First-principles data

A neutral H interstitial in VMo3N4 (P-6m2) (32-atom cell) was studied in r²SCAN, where its largest shift of a host atom equals 0.042 Å.
A neutral vacancy on the Nb sublattice (15-fold site) in Nb3GaC (Cmcm, orthorhombic) (simulation box of 30 atoms) was studied in r²SCAN, where its largest shift of a host atom equals 0.214 Å.
A neutral O interstitial in MoIr2Al8 (Immm) (44-atom cell) was studied in r²SCAN, where its largest shift of a host atom equals 0.285 Å.
Within r²SCAN, a neutral H interstitial in MgZn6O7 (Cm) (28-atom cell) is found to have a largest shift of a host atom of 0.390 Å.